DFT results

hydroxylated monoclinic HfO2(-111), with 2.3 terminal OH, 2.3 bridging OH and 2.3 H2O per nm², one impact of a neutral 50 eV Ar atom, incident along the normal, aimed at a point 0.1 Å from the highest Hf atom, on a line that passes 1.78 Å from O 1.0 Å below the top and 0.10 Å from Hf 2.1 Å below the top, slab at 0 K, depths below the host's highest atom, negative above it by r²SCAN molecular dynamics (remark: the pseudopotentials make the closest collision's repulsion too high; one trajectory, not a mean) → projectile depth after 0.8 fs -2.30 Å, projectile depth after 5 fs -1.65 Å, projectile depth after 9.2 fs -1.01 Å, projectile depth after 13.4 fs -0.36 Å, projectile depth after 17.6 fs 0.27 Å, projectile depth after 23.1 fs 0.78 Å
initially bare Cu(111), after adding 9.1 Cl per nm², one impact of a neutral 15 eV Ar atom, incident along the normal, aimed at a point 0.1 Å from the middle of the widest gap between the top atoms, on a line that passes 0.09 Å from Cu 0.5 Å below the top and 1.39 Å from Cu 2.5 Å below the top, slab at 0 K, depths below the host's highest atom, negative above it by r²SCAN molecular dynamics (remark: one trajectory, not a mean) → projectile depth after 1.3 fs -3.51 Å, projectile depth after 8.9 fs -2.86 Å, projectile depth after 16.6 fs -2.21 Å, projectile depth after 24.3 fs -1.56 Å, projectile depth after 34.9 fs -0.88 Å, projectile depth after 60.2 fs -1.41 Å
single-layer WSe2, one impact of a neutral 50 eV Ar atom, incidence angle 0°, b = 1.12 Å from the topmost Se and b = 1.16 Å from W 1.7 Å below the top, T_slab = 0 K, depth below the uppermost host atom, negative above by r²SCAN molecular dynamics (remark: one trajectory, not a mean) → projectile depth after 0.8 fs -3.67 Å, projectile depth after 5 fs -3.02 Å, projectile depth after 9.2 fs -2.37 Å, projectile depth after 13.5 fs -1.72 Å, projectile depth after 18.1 fs -1.08 Å, projectile depth after 20.2 fs -0.83 Å
GaN(0001) with 0.75 ML Cl (three per four top-layer Ga atoms), one impact of a neutral 35 eV Ar atom, 0° incidence, targeted 0.1 Å from the highest atom, which is Cl, passing 0.13 Å from Cl 2.1 Å over the top and 0.40 Å from Ga level with the top, 0 K slab, z positive into the surface from the host's highest atom by r²SCAN molecular dynamics (remark: one trajectory, not a mean) → projectile depth after 51.2 fs -3.49 Å, projectile depth after 70.5 fs -3.99 Å, projectile depth after 91.2 fs -4.55 Å, projectile depth after 110.8 fs -5.10 Å, projectile depth after 130.5 fs -5.65 Å
bare amorphous InGaZnO4, one impact of a neutral 25 eV H atom, 0 K slab, normal-incidence trajectory whose line lies 0.86 Å from O 2.0 Å under the top and 1.02 Å from Zn 2.0 Å under the top, taken at the projectile's force maximum by r²SCAN molecular dynamics (remark: the slab is thin for this impact; one trajectory, not a mean; a learned potential made the glass) → depth of the projectile relative to the highest host atom (positive below, negative above) 1.65 Å
Si(111) functionalized with CH3 at one per top Si atom, one impact of a neutral 25 eV Ar atom, impact along the surface normal, b = 1.03 Å relative to H 2.3 Å above the top and b = 1.30 Å relative to H 2.3 Å above the top, slab at 0 K, depths from the host's highest atom, sign negative above it by r²SCAN molecular dynamics (remark: one trajectory, not a mean) → projectile depth after 416.4 fs 1.67 Å
bare MgO(100), one impact of a neutral 25 eV Ar atom, incident along the normal, aimed at a point 0.1 Å from the highest atom, which is O, on a line that passes 0.09 Å from O at the top and 0.10 Å from Mg 2.1 Å below the top, slab at 0 K, depths below the host's highest atom, negative above it by r²SCAN molecular dynamics (remark: one trajectory, not a mean) → projectile depth after 1.2 fs -3.52 Å, projectile depth after 7.1 fs -2.87 Å, projectile depth after 13.1 fs -2.22 Å, projectile depth after 19.4 fs -1.58 Å, projectile depth after 22.4 fs -1.33 Å, projectile depth after 30 fs -0.90 Å
clean TiN(100), one impact of a neutral 5 eV H atom, incidence angle 0°, b = 1.08 Å from the topmost N and b = 1.12 Å from Ti 0.2 Å below the top, T_slab = 0 K, depth below the uppermost host atom, negative above by r²SCAN molecular dynamics (remark: one trajectory, not a mean; leaves out the loss to the electrons, which may be larger) → projectile depth after 0.3 fs -2.61 Å, projectile depth after 2.2 fs -1.98 Å, projectile depth after 4.1 fs -1.35 Å, projectile depth after 6 fs -0.73 Å, projectile depth after 8.7 fs -0.22 Å, projectile depth after 11.2 fs -0.07 Å
restructured amorphous Si3N4 with fluorine and NH, one impact of a neutral 25 eV Br atom, polar angle 0°, aim 0.1 Å from highest Si, trajectory clearing F at 0.6 Å above the top by 0.69 Å and Si at 0.8 Å below the top by 0.10 Å, T_slab = 0 K, depth origin at the host's highest atom, positive downward by r²SCAN molecular dynamics (remark: one trajectory, not a mean; a learned potential made the glass) → projectile depth after 1.2 fs -3.96 Å, projectile depth after 9.3 fs -3.33 Å, projectile depth after 17.4 fs -2.70 Å, projectile depth after 25.5 fs -2.09 Å, projectile depth after 29.2 fs -1.84 Å, projectile depth after 35.3 fs -1.48 Å
(100)-oriented Si0.5Ge0.5 (2×1 surface reconstruction, termination of 1 Cl/dimer atom), one impact of a neutral 50 eV Ar atom, 75° off-normal incidence, trajectory 1.96 Å from Cl sitting 2.0 Å above the top and 1.78 Å from Cl sitting 1.9 Å above the top, 0 K substrate, depths referenced to the uppermost host atom, positive downward, negative above it by r²SCAN molecular dynamics (remark: one trajectory, not a mean) → projectile depth after 137.9 fs -5.18 Å
Mo(110)-(2×1)-O, 0.5 ML O in threefold hollow sites, one impact of a neutral 25 eV Ar atom, incident along the normal, on a line that passes 0.97 Å from Mo 0.1 Å below the top and 1.70 Å from Mo at the top, slab at 0 K, depths below the host's highest atom, negative above it by r²SCAN molecular dynamics (remark: one trajectory, not a mean) → projectile depth after 1.2 fs -3.99 Å, projectile depth after 7.1 fs -3.34 Å, projectile depth after 13 fs -2.69 Å, projectile depth after 19 fs -2.04 Å, projectile depth after 25.4 fs -1.40 Å, projectile depth after 30.2 fs -1.05 Å
rearranged form of amorphous SiO2 with F, one impact of a neutral 25 eV H atom, incident along the normal, on a line that passes 0.56 Å from F 1.4 Å below the top and 0.92 Å from Si 2.3 Å below the top, slab at 0 K, depths below the host's highest atom, negative above it by r²SCAN molecular dynamics (remark: one trajectory, not a mean; a learned potential made the glass) → projectile depth after 0.1 fs -1.40 Å, projectile depth after 1 fs -0.77 Å, projectile depth after 2 fs -0.15 Å, projectile depth after 2.9 fs 0.48 Å, projectile depth after 3.9 fs 1.10 Å, projectile depth after 5.1 fs 1.61 Å
bare (110) face of W, one impact of a neutral 25 eV Kr atom, perpendicular impact on a slab at 0 K, lateral offsets of 0.87 Å from an uppermost W and 0.84 Å from W lying 2.1 Å below the top, depth positive below the highest host atom by r²SCAN molecular dynamics (remark: one trajectory, not a mean) → projectile depth after 1.3 fs -4.30 Å, projectile depth after 9.8 fs -3.65 Å, projectile depth after 18.4 fs -3.00 Å, projectile depth after 27 fs -2.35 Å, projectile depth after 36.2 fs -1.71 Å, projectile depth after 42.9 fs -1.36 Å
free sheet of graphene, one impact of a neutral 50 eV Ar atom, incident at 55° from the normal, on a line that passes 1.92 Å from C at the top and 1.27 Å from C at the top, slab at 0 K, depths below the host's highest atom, negative above it by r²SCAN molecular dynamics (remark: one trajectory, not a mean) → projectile depth after 26.5 fs -1.38 Å, projectile depth after 27.4 fs -1.34 Å, projectile depth after 36.5 fs -1.19 Å, projectile depth after 54.1 fs -1.72 Å, projectile depth after 72.1 fs -2.73 Å, projectile depth after 84.1 fs -3.43 Å